Simulation summary

When the reaction H2Se(g) → SeH* + H* (dissociative adsorption; SeH goes to the In atom and H to the P atom) at the two atoms of one dimer (bare In and bare P) on clean InP(001)-(2×4) mixed-dimer reconstruction (simulation box cross-sectional area: 2.77 nm2) is calculated with r2SCAN+rVV10 (remark: its k-points omit Γ, so the gap may be too wide), the energy of the slab's highest occupied state with respect to vacuum prior to reaction is -4.67 eV and the slab LUMO energy relative to vacuum before the reaction step is -3.30 eV.

When the elementary step CF$_2$O* + * → CFO* + F* on Rh(100) is calculated with RPBE//rev-vdW-DF2 (remark: not checked against measurements), the ΔE$_r$ (each adsorbed species calculated separately) is -0.87 eV.

When the ALD surface step MoOF$_4$* + H* → MoOF$_3$* + HF* on Mo(110) with 10.7 nm⁻² of preadsorbed H (slab area 1.12 × 10⁻¹⁴ cm² per cell) is calculated with optB88-vdW//rev-vdW-DF2 (remark: the same calculation in rev-vdW-DF2 missed its lab check on clean surfaces' barriers; the barrier may be too high, as the path starts above the reactants' lowest state; the barrier may be too low, as DFT didn't follow the whole path), the barrier height from the separately adsorbed reactants is 1.72 eV.

When the cleavage of the SiF$_2$-O Si-O bond in ring SiF$_2$O(SiH$_2$O) (strained-SiO$_2$ cluster model) by HF in the presence of H$_3$O⁺, in water (1 M pre-complexed etchant, +3 explicit H2O, associative route) is calculated with DLPNO-CCSD(T)/CBS//B3LYP-D4 plus ωB97M-V/SMD solvation (remark: this method missed its lab check; rough, as its top isn't a saddle), the ΔG‡(25 °C, largest rise from reactants or any earlier minimum) is 38.8 kJ/mol and the log10 k (Eyring, per bond, k in s⁻¹, 25 °C, 1 M preassociated etchant) is 6.0.

We ran r²SCAN on Si on Ge's site next to Si on Ge's site in α-quartz GeO2 (P3121) (charge 0, C1 symmetry) and found that its ⟨d(Si–O)⟩ over 4 neighbours of the defect's second Si atom is 1.626 angstrom, its ⟨d(Si–O)⟩ over 4 O neighbors of one of the defect's two Si atoms is 1.626 angstrom and its total spin moment m$_{spin}$ is 0 Bohr magnetons.

We ran RPBE//rev-vdW-DF2 on the elementary step CH$_4$* → CH$_3$* + H* on CH$_3$-precovered Ru(10$\bar{1}$5) (7.4 CH$_3$/nm²) (slab area 1.35 × 10⁻¹⁴ cm² per cell) (remark: the reactant is unbound in this method, so this means little) and found that its E$_{TS}$ − E$_{IS}$, with the adsorbed reactant as initial state is 1.54 eV.

When an ordered monolayer of the carboxylic acid C11H5F17O2 (R-COOH → RCOO* + H*, R = 1H,1H,2H,2H-perfluorodecyl, H* on a surface anion) on adsorbate-free monoclinic ZrO$_2$(001) surface (2.48 molecules per square nanometre, with 2 in the computational cell) is calculated with BEEF-vdW on rev-vdW-DF2 geometries (remark: not checked against measurements; the surface may rebuild to a lower form; includes a rearrangement of the surface), the ΔE$_{rxn}$ per molecule (vs uncoated surface + gas, negative if favourable) is -2.72 eV.

When Mn on Y's site in cubic Y2O3 (Ia-3) (on the Y site with 6 O neighbours at a mean 2.28 Å, net spin 3 μB at charge +1 and 4 μB at charge 0) is calculated with HSE06 (remark: such values missed their lab check), the luminescence band width at 0 K for capture of an electron by the defect with charge +1 is 0.59 eV.